orthorhombic MnFeP in Pnma by DFT (r2SCAN) -> Mn-3d N(E_F) per eV per Mn atom 0.16, Fe-3d N(E_F) per eV per Fe atom 0.30, P-3p N(E_F) per eV per P atom 0.060
Y5RuPd2 in Pbam by DFT (r2SCAN) -> Y-4d N(E_F) per eV per Y atom 0.68, Ru-4d N(E_F) per eV per Ru atom 0.12, Pd-4d N(E_F) per eV per Pd atom 0.091
RhPt2Cu in I4/mmm by DFT (r2SCAN) -> net magnetization 0.082 T, degree of spin polarisation at the Fermi energy 25 %
La2GeS5 in P21/c by r2SCAN+rVV10 -> ΔE_f -1.73 eV per atom
Ba8Bi5Se in I-4 by r2SCAN+rVV10 -> EFG tensor eigenvalue V_zz for Se 4.02 ×10²¹ V/m², asymmetry parameter of the electric field gradient at Se 0.00
Rb4PbP2Se8 in Ibam by r2SCAN+rVV10 -> EFG tensor eigenvalue V_zz for Pb -9.97 ×10²¹ V/m², asymmetry parameter of the electric field gradient at Pb 0.31, EFG tensor eigenvalue V_zz for P 1.13 ×10²¹ V/m², asymmetry parameter of the electric field gradient at P 0.27
Gd2HfS5 in Pnma by hybrid DFT (HSE06) -> calculated lowest direct bandgap 1.96 eV, calculated E_g^SOC 1.94 eV
RbKAs3 in Fmmm by r2SCAN+rVV10 -> calculated lowest direct bandgap 0.67 eV
MoCoIr2 in Amm2 by DFT (r2SCAN) -> density of states at the Fermi energy including spin-orbit interaction 0.58 per eV per atom
Ce8C4O3 in C2/m by DFT (r2SCAN) -> number of interstitial electrons per formula unit 0.07
Cr5P3 in P63/mcm by DFT (r2SCAN) -> largest magnetic moment from the spin density integrated over an atomic sphere 2.41 μ_B
Sc8IrPd2 in C2/m by DFT (r2SCAN) -> C_abs/V of a small sphere in water (400–700 nm) 18 μm²/μm³, C_abs/V of a small sphere in water (700–1350 nm) 5.6 μm²/μm³
CaAg2Ga5 in Immm by DFT (r2SCAN) -> plasma frequency 5.18 eV, rms Fermi velocity ⟨v_F²⟩^(1/2) 8.95 ×10⁵ m/s, ρ·λ 17.0 ×10⁻¹⁶ Ω m², minimum plasma frequency 4.72 eV, highest plasma frequency ω_p in any direction 5.86 eV, ρ_0λ along the best axis 13.7 ×10⁻¹⁶ Ω m²
Nd10Au3As8O10 in I4/m by DFT (r2SCAN) -> Nd-5d N(E_F) per eV per Nd atom 0.016, Au-5d N(E_F) per eV per Au atom 0.074, As-4s N(E_F) per eV per As atom 0.018, As-4p N(E_F) per eV per As atom 0.12, O-2p N(E_F) per eV per O atom 0.002
Lu2Mo3Si4 in Pnma by DFT (r2SCAN) -> calculated energy band gap 0.00 eV
HfZr2O in Pnna by DFT (r2SCAN) -> EFG tensor eigenvalue V_zz for Hf 4.87 ×10²¹ V/m², asymmetry parameter of the electric field gradient at Hf 0.81, absolute value of the nuclear quadrupole coupling constant of hafnium 396 MHz, highest Hf NQR frequency 79.0 MHz, EFG tensor eigenvalue V_zz for Zr 2.68 ×10²¹ V/m², asymmetry parameter of the electric field gradient at Zr 0.87
Fe2GeS4 in Pnma by DFT (r2SCAN) -> dE_g/dP -28.4 meV/GPa, calculated band-gap deformation potential dE_g/d ln V 1.94 eV, calculated volume deformation potential of the minimum direct band gap 1.55 eV, volume dependence of the magnetic moment, ∂ln m/∂ln V 0.22, bulk modulus 68.4 GPa
RbMgP in P4/nmm by r2SCAN+rVV10 -> volume per atom 26.3 A^3/atom
CsTaCl2F4 in P42/mcm by DFT (r2SCAN) -> in-plane (ab) hole effective mass 5.6 mₑ
K2Zn3RhF12 in C2/m by DFT (r2SCAN) -> average net Bader charge per K atom 0.93 e, average net Bader charge per Zn atom 1.54 e, average net Bader charge per Rh atom 1.99 e, average net Bader charge per F atom -0.71 e
V2Mn3CoGa2 in R3m by DFT (r2SCAN) -> plasma frequency 3.10 eV, rms Fermi velocity ⟨v_F²⟩^(1/2) 3.43 ×10⁵ m/s, ρ·λ 19.8 ×10⁻¹⁶ Ω m², minimum plasma frequency 2.91 eV, highest plasma frequency ω_p in any direction 3.19 eV, ρ_0λ along the best axis 17.9 ×10⁻¹⁶ Ω m²
C8H7N3OS in P21/c by r2SCAN+rVV10 -> electron effective mass along b 1.0 mₑ, conduction-band effective mass at 17° from the c axis 2.6 mₑ, effective mass of electrons at an angle of 17° to the normal of the (100) plane 6.6 mₑ
Nb5Te4 in I4/m by DFT (r2SCAN) -> ⟨V_Bader⟩(Nb) 16.5 Å3, ⟨V_Bader⟩(Te) 29.3 Å3
Y4ZrSb5 in I4/m by r2SCAN+rVV10 -> ρλ product along the least favorable axis 35.5 ×10⁻¹⁶ Ω m²